First-principles data

We ran r2SCAN on a-HfO2–BaO (78 mol% HfO2, 22 mol% BaO) (remark: a learned potential made the glass) and found that its zero-frequency dielectric constant is 17.1. When a-Si0.78Zr0.22O0.71N0.86 is calculated with r2SCAN (remark: a learned potential made the glass), the zero-frequency dielectric constant is 9.39. We ran r2SCAN on amorphous Ti87Pb13 oxide (remark: a learned potential made the glass) and found that its zero-frequency dielectric constant is 28.9. When a-SnO2-In2O3-Ga2O3 (molar ratio 62.1:22.1:15.9) is calculated with r2SCAN (remark: a learned potential made the glass), the zero-frequency dielectric constant is 15.1. When a-SiO2–Y2O3–Al2O3 (74.2 mol% SiO2, 15.1 mol% Y2O3, 10.7 mol% Al2O3) is calculated with r2SCAN (remark: a learned potential made the glass), the zero-frequency dielectric constant is 7.17. When a-Al2O3–SiO2–BaO–GeO2 (17 mol% Al2O3, 32.7 mol% SiO2, 25.7 mol% BaO, 24.6 mol% GeO2) is calculated with r2SCAN (remark: a learned potential made the glass), the zero-frequency dielectric constant is 8.14. We ran r2SCAN on a-Ge24As14Se62 (at.%) (remark: a learned potential made the glass) and found that its zero-frequency dielectric constant is 9.54. When amorphous Sn57In20Ga14Zn9 oxide is calculated with r2SCAN (remark: a learned potential made the glass), the zero-frequency dielectric constant is 15.0. When amorphous Si70B16Ca14 oxynitride with 61% N is calculated with r2SCAN (remark: a learned potential made the glass), the zero-frequency dielectric constant is 7.40. We ran r2SCAN on amorphous Ga40In31Zr29 oxide (remark: a learned potential made the glass) and found that its zero-frequency dielectric constant is 15.6. When a-Nb2O5–PbO–SiO2–TeO2 (19 mol% Nb2O5, 35.7 mol% PbO, 8.3 mol% SiO2, 36.9 mol% TeO2) is calculated with r2SCAN (remark: a learned potential made the glass), the zero-frequency dielectric constant is 23.1. When a-HfO2–Ga2O3 (82.4 mol% HfO2, 17.6 mol% Ga2O3) is calculated with r2SCAN (remark: a learned potential made the glass), the zero-frequency dielectric constant is 17.2. When a-Ge12Sb21Se13S54 (at.%) is calculated with r2SCAN (remark: a learned potential made the glass), the zero-frequency dielectric constant is 15.1. We ran r2SCAN on a-Al2O3–MgO–CaO–B2O3 (37.6 mol% Al2O3, 34 mol% MgO, 24.1 mol% CaO, 4.3 mol% B2O3) (remark: a learned potential made the glass) and found that its zero-frequency dielectric constant is 8.94. We ran r2SCAN on a-La2O3–SiO2–TiO2 (42.9 mol% La2O3, 47.1 mol% SiO2, 10 mol% TiO2) (remark: a learned potential made the glass) and found that its zero-frequency dielectric constant is 18.2. We ran r2SCAN on a-ZrO2–Al2O3 (96.9 mol% ZrO2, 3.1 mol% Al2O3) (remark: a learned potential made the glass) and found that its zero-frequency dielectric constant is 23.4. We ran r2SCAN on a-HfO2–SiO2–GeO2–TeO2 (78 mol% HfO2, 9 mol% SiO2, 5 mol% GeO2, 8 mol% TeO2) (remark: a learned potential made the glass) and found that its zero-frequency dielectric constant is 17.2. When a-Si38Sb30Te32 (at.%) is calculated with r2SCAN (remark: a learned potential made the glass), the zero-frequency dielectric constant is 19.6. We ran r2SCAN on a-TiO2–SiO2–HfO2 (67 mol% TiO2, 21 mol% SiO2, 12 mol% HfO2) (remark: a learned potential made the glass) and found that its zero-frequency dielectric constant is 18.0. We ran r2SCAN on a-SiO2–La2O3 (91.3 mol% SiO2, 8.7 mol% La2O3) (remark: a learned potential made the glass) and found that its zero-frequency dielectric constant is 5.90. When a-Hf0.68Zr0.17Al0.1Si0.05O1.42N0.35 is calculated with r2SCAN (remark: a learned potential made the glass), the zero-frequency dielectric constant is 19.9. We ran r2SCAN on melt-quenched amorphous SiAlON (24.1 at.% Si, 12.4 at.% Al, 56.5 at.% O and 7 at.% N) (remark: a learned potential made the glass) and found that its zero-frequency dielectric constant is 5.48. When a-SiO2–Al2O3–TiO2–ZrO2 (56.5 mol% SiO2, 13 mol% Al2O3, 24.9 mol% TiO2, 5.6 mol% ZrO2) is calculated with r2SCAN (remark: a learned potential made the glass), the zero-frequency dielectric constant is 6.89. When amorphous Ti52Zr25Hf23 oxide is calculated with r2SCAN (remark: a learned potential made the glass), the zero-frequency dielectric constant is 25.7.